Calculated properties

| compound | space group | case | theory | remark | product ρλ of resistivity and mean free path (constant mean free path, along a) [×10⁻¹⁶ Ω m²] | product ρλ of resistivity and mean free path (constant mean free path, along c) [×10⁻¹⁶ Ω m²] | product ρλ of resistivity and mean free path (constant mean free path, from the conductivity's mean over directions) [×10⁻¹⁶ Ω m²] |
|---|---|---|---|---|---|---|---|
| LaNiAsO | P4/nmm | r2SCAN structure | r²SCAN + SOC | - | 11.6 | 1920 | 17.4 |
| NaHg2 | P6/mmm | r2SCAN structure | r²SCAN | the lattice has imaginary phonons at 295 K in one or more functionals | 15.4 | 10.5 | 13.3 |